With PBEsol at r2SCAN's lattice, we obtain for a carbon–chromium defect pair (C(Si)–Cr(i)) in elemental silicon (charge 0, Cs symmetry, local vibrational mode: the highest of 2 found about its light atoms) (remark: further local modes may be missing) a harmonic frequency calculated in the 64-atom host supercell with one k-point of 705 cm^-1.